DFT results

DFT-r2SCAN run on IrLa₂Si₃ [Fmmm] finished: Fermi-level density of states g(EF) in the presence of SOC = 0.32 per eV per atom, cohesive energy including spin-orbit coupling = 5.66 eV atom⁻¹